{"compound": "4H-SiC", "space_group": "P6_3mc", "system": "Bi_C, 4H polytype, hexagonal (h) C site, charge +1, no free-carrier scattering, 1e20 defects/cm³", "method": "r2SCAN + T-matrix and Boltzmann transport", "remark": "this method missed its lab check on dopants that give free carriers; the defect's scattering is probably a little low", "average inverse relaxation time for phonon-defect scattering at 2 THz (force-constant change ΔK only) [ns⁻¹]": 0.11, "average inverse relaxation time for phonon-defect scattering at 3 THz (force-constant change ΔK only) [ns⁻¹]": 0.56, "average inverse relaxation time for phonon-defect scattering at 4 THz (force-constant change ΔK only) [ns⁻¹]": 2.0, "average inverse relaxation time for phonon-defect scattering at 6 THz (force-constant change ΔK only) [ns⁻¹]": 17, "average inverse relaxation time for phonon-defect scattering at 8 THz (force-constant change ΔK only) [ns⁻¹]": 190, "average inverse relaxation time for phonon-defect scattering at 12 THz (force-constant change ΔK only) [ns⁻¹]": 99}
{"compound": "wurtzite AlN", "space_group": "P6_3mc, hexagonal", "system": "Bi at the Al position, charge +2, defect conc. 1E20 cm-3, w/o free-carrier scattering", "method": "PBEsol (partly with r2SCAN force constants) + T-matrix and Boltzmann transport", "remark": "the same calculation in r2SCAN missed its lab check on dopants that give free carriers; the defect's scattering is probably a little low; from a small supercell, whose images affect the defect strongly", "average inverse relaxation time for phonon-defect scattering at 2 THz (force-constant change ΔK only) [ns⁻¹]": 0.30, "average inverse relaxation time for phonon-defect scattering at 3 THz (force-constant change ΔK only) [ns⁻¹]": 1.9, "average inverse relaxation time for phonon-defect scattering at 4 THz (force-constant change ΔK only) [ns⁻¹]": 7.0, "average inverse relaxation time for phonon-defect scattering at 6 THz (force-constant change ΔK only) [ns⁻¹]": 99, "average inverse relaxation time for phonon-defect scattering at 8 THz (force-constant change ΔK only) [ns⁻¹]": 87, "average inverse relaxation time for phonon-defect scattering at 12 THz (force-constant change ΔK only) [ns⁻¹]": 42}